Crystal  Space group  Case  Theory  Remark  Formation energy E_f [eV]
intermetallic Ti3Cu2Al  P4/mmm, tetragonal  neutral interstitial H atom, 24-atom cell, μ_i = μ_i(pure element)  HSE06  doubtful: it includes the strain energy of another functional's geometry  -0.44